Within r2SCAN+rVV10, MnGaAlTe3Se in No. 156 is found to have a bulk modulus of 32 GPa.
FePd2Au intermetallic in No. 123 was studied in r2SCAN meta-GGA, where its bulk modulus equals 170 GPa.
Within r2SCAN+rVV10, Li5MgSbTe2 in No. 156 is found to have a bulk modulus of 31 GPa.
Within r2SCAN+U, MnFeGa2Rh4O12 in No. 25 is found to have a bulk modulus of 218 GPa.
Within r2SCAN meta-GGA, Hf3Pd4Bi4 intermetallic in No. 215 is found to have a bulk modulus of 101 GPa.
CoRh2 intermetallic in No. 62 was studied in r2SCAN meta-GGA, where its bulk modulus equals 239 GPa.
ThMgFe8B2 (thorium magnesium iron boride) in No. 191 was studied in r2SCAN meta-GGA, where its bulk modulus equals 139 GPa.
LiCr5As6 (lithium chromium arsenide) in No. 58 was studied in r2SCAN meta-GGA, where its bulk modulus equals 92 GPa.
Within r2SCAN+U+rVV10, copper monoxide (CuO) in No. 57 is found to have a bulk modulus of 128 GPa.
IrOsO4 (iridium osmium oxide) in No. 109 was studied in r2SCAN meta-GGA, where its bulk modulus equals 303 GPa.
FeAsTe in P21/c was studied in r2SCAN meta-GGA, where its bulk modulus equals 118 GPa.
Within r2SCAN meta-GGA, Mn6Ga6AlSi5 (manganese gallium aluminum silicide) in No. 99 is found to have a bulk modulus of 153 GPa.
Ti2Nb7S14 (titanium niobium sulfide) in No. 63 was studied in r2SCAN meta-GGA, where its bulk modulus equals 87 GPa.
Within r2SCAN meta-GGA, Ca2Mn2N3H in No. 63 is found to have a bulk modulus of 103 GPa.
Ge2O(BO3)2 in No. 8 was studied in r2SCAN meta-GGA, where its bulk modulus equals 14 GPa.
Within r2SCAN meta-GGA, Ag2ScAlO4 (silver scandium aluminum oxide) in No. 10 is found to have a bulk modulus of 152 GPa.
alpha-selenious anhydride was studied in r2SCAN+rVV10, where its bulk modulus equals 31 GPa.
Li9Fe6Cr(PO4)8 in Pm was studied in r2SCAN+U, where its bulk modulus equals 97 GPa.
GaAlO3 (gallium aluminum oxide) in No. 155 was studied in r2SCAN meta-GGA, where its bulk modulus equals 246 GPa.
Ba2Fe3IrAs4 (barium iron iridium arsenide) in No. 72 was studied in r2SCAN meta-GGA, where its bulk modulus equals 68 GPa.
Co4SbTe3 in P63/mmc was studied in r2SCAN meta-GGA, where its bulk modulus equals 87 GPa.
Mg2Cd3S5 in Imm2 was studied in r2SCAN+rVV10, where its bulk modulus equals 62 GPa.
lithium metaborate (LiBO2) in No. 29 was studied in r2SCAN meta-GGA, where its bulk modulus equals 171 GPa.
V2Mn3C3 in C2/m was studied in r2SCAN meta-GGA, where its bulk modulus equals 165 GPa.